Simulation summary

Formula, Symmetry, experiment, Method, Result
Zn5SrBa, "Pnma, orthorhombic", -, r2SCAN meta-GGA, field gradient Vzz (Ba) 6.74 ×10²¹ V/m²; field gradient's asymmetry (Ba) 0.85; quadrupole coupling size (Ba) 38.4 MHz; highest NQR line (Ba) 21.4 MHz; field gradient Vzz (Sr) -2.15 ×10²¹ V/m²; field gradient's asymmetry (Sr) 0.60
Rh4TaSc3, "P4/mmm, tetragonal", -, r2SCAN meta-GGA, states at the Fermi level 0.58 per eV per atom
PuLi2Rb3F9, "P-3m1, trigonal", -, r2SCAN shifted to the HSE06 gap, refractive index at 589 nm (across c) 1.47; refractive index at 589 nm (along c) 1.50
BaPbO3, Imma, "BaPbO3 (phase not stated): Debye temperature 166 K (oxygen-deficient, n-type)", r2SCAN meta-GGA, bulk over shear modulus 2.90; longitudinal sound speed 4.55 km/s; transverse sound speed 2.21 km/s; mean sound speed 2.49 km/s; Debye temperature 295 K; minimum lattice thermal conductivity 0.79 W/(m K)